Simulation summary

formula  space group  system  theory  remark  highest phonon wavenumber at q = 0 (without LO–TO splitting) [cm^-1]
Ga2AgCuSe2Te2  P1  at the lattice parameters of CuAgAl2Se2Te2  PET-OMat-S (machine-learned potential)  without LO-TO splitting  223
K2SeS  P63mc  -  r2SCAN+D3(BJ)-ATM  without LO-TO splitting  360
In2Na2OSe3  C2  at the lattice parameters of Na2Ga2OSe3  MACE-MPA-0+D3(BJ) (machine-learned potential)  without LO-TO splitting  566
Au2AgPS4  I-42m  -  r2SCAN  without LO-TO splitting  453
TaHfWC3  Imm2  -  PET-OMAD-S (machine-learned potential)  without LO-TO splitting  671
Ga3InAs2Sb2  Amm2  at 4 GPa  PET-OMAD-S (machine-learned potential)  without LO-TO splitting  253
In2Zn2MgSe6  P1  biaxial ε_∥ = +2%, (100) plane  MACE-MPA-0 (machine-learned potential)  without LO-TO splitting  273
CuAg5  Pmmm  -  EAM (force field)  without LO-TO splitting  183
BeCN2  I-4m2  -1% axial strain in the [001] direction  r2SCAN  without LO-TO splitting  2195
actinium oxide (Ac2O3)  P-3m1  at 16 GPa  HSE06  without LO-TO splitting  462
CsKH2I4  I422  at 1 GPa  r2SCAN  without LO-TO splitting  804
RbLuO2  P63/mmc  -  PBEsol  without LO-TO splitting  488
Ni4PtZr  F-43m  at 7.5 GPa  MACE-MPA-0 (machine-learned potential)  without LO-TO splitting  347
Pd2In3  P-3m1  +1% uniaxial strain along [11-20]  HSE06  doubtful: differences from other cells or methods may come from unequal k-meshes, smearings or other settings; without LO-TO splitting  186
NaYSSe  Cmmm  -  PBEsol  without LO-TO splitting  325
HgCd2MgS4  I-42m  biaxial ε_∥ = -1%, (001) plane  r2SCAN  without LO-TO splitting  350
Sc4YN5  Immm  -  PBEsol  without LO-TO splitting  630
Y2GeS  I-42d  -  PBEsol  without LO-TO splitting  273
InAl6N7  R3m  +1% uniaxial strain along [0001]  r2SCAN  without LO-TO splitting  874
Ga2Mn2YC  P4/mmm  -2% axial strain in the [100] direction  HSE06  without LO-TO splitting  584
Cu2Mo  C2/c  -  r2SCAN+rVV10  without LO-TO splitting  272
Sn3Ru6TaZr2  Cmmm  -  PBEsol  without LO-TO splitting  241
211 MAX phase vanadium aluminum carbide  -  biaxial ε_∥ = -1%, (11-20) plane  PBEsol  without LO-TO splitting  740
CrRu2Zn  Fm-3m  at 10 GPa  PET-MAD-S 1.6 (machine-learned potential)  without LO-TO splitting  244
Al4PAs3  Amm2  at 6 GPa  r2SCAN  without LO-TO splitting  444
Nb3Au  Pm-3n  +3% biaxial strain in the (111) plane  HSE06  without LO-TO splitting  222
Al3InP4  Amm2  at 6 GPa  PBEsol  without LO-TO splitting  470
Nb2Au4TlKS8  Pm  -  HSE06  without LO-TO splitting  437
GaNbF6  P312  +1.6% biaxial (0001) strain at constant perpendicular cell length  PBEsol  without LO-TO splitting  649
PbCo2Mn  Fm-3m  -  HSEsol  doubtful; without LO-TO splitting  212
ScCsSe2  R-3m  -  PBEsol  without LO-TO splitting  266
A15 IrMo3  -  -  PET-OMAD-S (machine-learned potential)  without LO-TO splitting  264